Simulation summary

Ni2PdSb6 [P-31m] by DFT (r2SCAN) => volume-specific absorption cross-section σ_abs/V of a small sphere in H₂O (400–700 nm) 9.9 μm²/μm³, volume-specific absorption cross-section σ_abs/V of a small sphere in H₂O (700–1350 nm) 3.1 μm²/μm³
Sr2Pd4In3Ge [#115] by DFT (r2SCAN) => volume-specific absorption cross-section σ_abs/V of a small sphere in H₂O (400–700 nm) 37 μm²/μm³, volume-specific absorption cross-section σ_abs/V of a small sphere in H₂O (700–1350 nm) 3.6 μm²/μm³
SrZn2Ge2 [#139] by DFT (r2SCAN) => volume-specific absorption cross-section σ_abs/V of a small sphere in H₂O (400–700 nm) 10 μm²/μm³, volume-specific absorption cross-section σ_abs/V of a small sphere in H₂O (700–1350 nm) 4.3 μm²/μm³
Sr2PtZn6 [P-3m1] by DFT (r2SCAN) => volume-specific absorption cross-section σ_abs/V of a small sphere in H₂O (400–700 nm) 21 μm²/μm³, volume-specific absorption cross-section σ_abs/V of a small sphere in H₂O (700–1350 nm) 4.0 μm²/μm³
YAg7Ga5 [#44] by DFT (r2SCAN) => volume-specific absorption cross-section σ_abs/V of a small sphere in H₂O (400–700 nm) 14 μm²/μm³, volume-specific absorption cross-section σ_abs/V of a small sphere in H₂O (700–1350 nm) 3.0 μm²/μm³
NiGe [#129] by DFT (r2SCAN) => volume-specific absorption cross-section σ_abs/V of a small sphere in H₂O (400–700 nm) 12 μm²/μm³, volume-specific absorption cross-section σ_abs/V of a small sphere in H₂O (700–1350 nm) 4.9 μm²/μm³
La3BiN [#194] by r²SCAN+rVV10 => volume-specific absorption cross-section σ_abs/V of a small sphere in H₂O (400–700 nm) 15 μm²/μm³, volume-specific absorption cross-section σ_abs/V of a small sphere in H₂O (700–1350 nm) 11 μm²/μm³
PdAgAu4 [#12] by DFT (r2SCAN) => volume-specific absorption cross-section σ_abs/V of a small sphere in H₂O (400–700 nm) 26 μm²/μm³, volume-specific absorption cross-section σ_abs/V of a small sphere in H₂O (700–1350 nm) 4.3 μm²/μm³
SrPtIn2 [#63] by DFT (r2SCAN) => volume-specific absorption cross-section σ_abs/V of a small sphere in H₂O (400–700 nm) 18 μm²/μm³, volume-specific absorption cross-section σ_abs/V of a small sphere in H₂O (700–1350 nm) 6.2 μm²/μm³
Th2Zn [#140] by DFT (r2SCAN) => volume-specific absorption cross-section σ_abs/V of a small sphere in H₂O (400–700 nm) 9.1 μm²/μm³, volume-specific absorption cross-section σ_abs/V of a small sphere in H₂O (700–1350 nm) 2.3 μm²/μm³
CaPdPtSi2 [#119] by DFT (r2SCAN) => volume-specific absorption cross-section σ_abs/V of a small sphere in H₂O (400–700 nm) 32 μm²/μm³, volume-specific absorption cross-section σ_abs/V of a small sphere in H₂O (700–1350 nm) 5.1 μm²/μm³
CaAu2Zn3 [#191] by DFT (r2SCAN) => volume-specific absorption cross-section σ_abs/V of a small sphere in H₂O (400–700 nm) 21 μm²/μm³, volume-specific absorption cross-section σ_abs/V of a small sphere in H₂O (700–1350 nm) 1.9 μm²/μm³
LaIrPtP2 [P4/nmm] by DFT (r2SCAN) => volume-specific absorption cross-section σ_abs/V of a small sphere in H₂O (400–700 nm) 15 μm²/μm³, volume-specific absorption cross-section σ_abs/V of a small sphere in H₂O (700–1350 nm) 9.2 μm²/μm³
ScAg5Zn2 [#38] by DFT (r2SCAN) => volume-specific absorption cross-section σ_abs/V of a small sphere in H₂O (400–700 nm) 18 μm²/μm³, volume-specific absorption cross-section σ_abs/V of a small sphere in H₂O (700–1350 nm) 4.3 μm²/μm³
FeCoGaAl [#47] by DFT (r2SCAN) => volume-specific absorption cross-section σ_abs/V of a small sphere in H₂O (400–700 nm) 17 μm²/μm³, volume-specific absorption cross-section σ_abs/V of a small sphere in H₂O (700–1350 nm) 6.2 μm²/μm³
SrGeBi [#63] by r²SCAN+rVV10 => volume-specific absorption cross-section σ_abs/V of a small sphere in H₂O (400–700 nm) 22 μm²/μm³, volume-specific absorption cross-section σ_abs/V of a small sphere in H₂O (700–1350 nm) 5.9 μm²/μm³
ordered Hf0.75Ti0.25As0.5P0.5 [#156] by DFT (r2SCAN) => volume-specific absorption cross-section σ_abs/V of a small sphere in H₂O (400–700 nm) 15 μm²/μm³, volume-specific absorption cross-section σ_abs/V of a small sphere in H₂O (700–1350 nm) 5.7 μm²/μm³
TbFe2B2 [I4/mmm] by DFT (r2SCAN) => volume-specific absorption cross-section σ_abs/V of a small sphere in H₂O (400–700 nm) 16 μm²/μm³, volume-specific absorption cross-section σ_abs/V of a small sphere in H₂O (700–1350 nm) 5.5 μm²/μm³
NiZrSnS3 [#63] by r²SCAN+rVV10 => volume-specific absorption cross-section σ_abs/V of a small sphere in H₂O (400–700 nm) 12 μm²/μm³, volume-specific absorption cross-section σ_abs/V of a small sphere in H₂O (700–1350 nm) 1.5 μm²/μm³
CaY5Bi6 [#12] by r²SCAN+rVV10 => volume-specific absorption cross-section σ_abs/V of a small sphere in H₂O (400–700 nm) 12 μm²/μm³, volume-specific absorption cross-section σ_abs/V of a small sphere in H₂O (700–1350 nm) 7.0 μm²/μm³
Ba3Au4 [#63] by DFT (r2SCAN) => volume-specific absorption cross-section σ_abs/V of a small sphere in H₂O (400–700 nm) 30 μm²/μm³, volume-specific absorption cross-section σ_abs/V of a small sphere in H₂O (700–1350 nm) 8.0 μm²/μm³
PtAuZn [#10] by DFT (r2SCAN) => volume-specific absorption cross-section σ_abs/V of a small sphere in H₂O (400–700 nm) 21 μm²/μm³, volume-specific absorption cross-section σ_abs/V of a small sphere in H₂O (700–1350 nm) 4.6 μm²/μm³
BaPdAg2 [Cmcm] by DFT (r2SCAN) => volume-specific absorption cross-section σ_abs/V of a small sphere in H₂O (400–700 nm) 24 μm²/μm³, volume-specific absorption cross-section σ_abs/V of a small sphere in H₂O (700–1350 nm) 7.7 μm²/μm³
Pt3Cu2Au [P-3m1] by DFT (r2SCAN) => volume-specific absorption cross-section σ_abs/V of a small sphere in H₂O (400–700 nm) 18 μm²/μm³, volume-specific absorption cross-section σ_abs/V of a small sphere in H₂O (700–1350 nm) 3.6 μm²/μm³